r2SCAN+U+rVV10 gives C12H18Co3N4O18 (space group P-1) a m<sub>e</sub>* of 8.70 m_0.

r²SCAN gives the 193Ir Mössbauer spectrum of SrIrGa3Al (space group Pmma) an Ir isomer shift δ (vs. Ir metal) of 0.47 mm/s.